DFT results

Pr5Si3 [I4/mcm] was studied in DFT-r2SCAN, where its bulk modulus B equals 59 GPa. BaMn4O8 [I4/m] was studied in DFT-r2SCAN, where its bulk modulus B equals 176 GPa. Cd2Sn2Sb3As [C2] was studied in DFT-r2SCAN, where its bulk modulus B equals 45 GPa. Within DFT-r2SCAN, In8Ga7Al16RuO48 [C2] is found to have a bulk modulus B of 121 GPa. TlCuHfSe3 [Cmcm] was studied in DFT-r2SCAN, where its bulk modulus B equals 42 GPa. Within r²SCAN+rVV10, Cr2SiO8 [P-3] is found to have a bulk modulus B of 33 GPa. Within DFT-r2SCAN, LaYNi10 [Pmmm] is found to have a bulk modulus B of 155 GPa. Within r²SCAN+rVV10, Bi2TiO5 [Cmc21] is found to have a bulk modulus B of 54 GPa. CaCuIn2 [Cmcm] was studied in DFT-PBEsol, where its bulk modulus B equals 59 GPa. Ta4NiB [P4/nbm] was studied in DFT-r2SCAN, where its bulk modulus B equals 242 GPa. Within DFT-PBEsol, CaTi63 [Fmm2] is found to have a bulk modulus B of 115 GPa. NdMg5Sb4 [P-3m1] was studied in r²SCAN+rVV10, where its bulk modulus B equals 50 GPa. Within r²SCAN+rVV10, CaHfN2 [R-3m] is found to have a bulk modulus B of 185 GPa. Sc4Sb3Se [R-3m] was studied in DFT-r2SCAN, where its bulk modulus B equals 73 GPa. Mo2FeB2 [P4/mbm] was studied in DFT-r2SCAN, where its bulk modulus B equals 288 GPa. Ca2LaGa4 [Immm] was studied in DFT-r2SCAN, where its bulk modulus B equals 51 GPa.